When the reaction O-H* + GaCl3 → O-GaCl2* + HCl on amorphous HfO2 with 6.7 OH per nm² (1.19 nm² cell, gas at 10 Pa) is calculated with transition-state theory on ωB97M-V//r2SCAN+rVV10 (remark: r2SCAN+rVV10 missed its lab check on sticking probabilities; a by-product's leaving isn't counted; a lower path may exist; an upper limit; includes a surface proton's move; one patch of a glass that a learned potential made; the adsorbed product is no minimum; the products lie above the transition state; the saddle covers only an earlier part of the step; with estimated vibrations), the log10 of the net rate per site in s⁻¹, ignoring competing reactions (150 °C) is -1.8, the log10 of the net rate per site in s⁻¹, ignoring competing reactions (250 °C) is 0.9, the log10 of the net rate per site in s⁻¹, ignoring competing reactions (350 °C) is 2.7 and the log10 of the net rate per site in s⁻¹, ignoring competing reactions (450 °C) is 3.8.